Computed values

Crystal  Space group  Functional  Electron effective mass [electron masses]
Na<sub>2</sub>LiPSe<sub>4</sub>  I-4  r2SCAN+rVV10  0.71